Computed values

A neutral vacancy on the La sublattice in lanthanum scandium palladium silicide (La2ScPd4Si3) (P-4m2) (30-atom cell) was studied in HISS, where its N(E) within ~0.4 eV of EF equals 0.427 states/eV per atom.
Within HSE06, UPS (P4/nmm) is found to have a N(E) within ~0.4 eV of EF of 0.342 states/eV per atom, a spin polarisation of the electronic states near the Fermi level of 30.93 % and a maximum site-projected spin moment of 1.881 μ_B. When UPS (P4/nmm) is measured, the ordered moment is 1.6 μB (ZrSiS type, for U).
A Zn-for-Cu substitution in PdCu4In intermetallic (F-43m) (1 in 16) was studied in PBEsol, where its N(E) within ~0.4 eV of EF equals 0.356 states/eV per atom.
Within PBEsol, ZrIr2Cu intermetallic (P4/mmm) is found to have a N(E) within ~0.4 eV of EF of 0.690 states/eV per atom.
Within r2SCAN, a Si-for-Sn substitution in yttrium rhodium tin phosphide (YRh5SnP2) (P4/mmm) (1 in 4) is found to have a N(E) within ~0.4 eV of EF of 0.392 states/eV per atom.
W substituting for Sc in ScS (P63/mmc) (1 in 16) was studied in r2SCAN, where its N(E) within ~0.4 eV of EF equals 0.469 states/eV per atom.
Within optB88-vdW, V2Ru3 (I4/mmm) is found to have a N(E) within ~0.4 eV of EF of 0.911 states/eV per atom.
yttrium zinc gallium germanide (Y3ZnGa3Ge2) (P31m) was studied in r2SCAN, where its N(E) within ~0.4 eV of EF equals 0.345 states/eV per atom.
VAu6Cu intermetallic (Pmmm) was studied in HSE12, where its N(E) within ~0.4 eV of EF equals 0.292 states/eV per atom and its maximum site-projected spin moment equals 2.626 μ_B.
The (010) surface plane of strontium platinum arsenide (SrPt2As2) (P2_1/c) (4.5 Å film) was studied in LDA, where its N(E) within ~0.4 eV of EF equals 0.448 states/eV per atom.
Within PBEsol, PdAu2Sn3 intermetallic (R-3c) is found to have a N(E) within ~0.4 eV of EF of 0.368 states/eV per atom.
Within WC, Ti8In2N4SeS (Imm2) is found to have a N(E) within ~0.4 eV of EF of 0.522 states/eV per atom.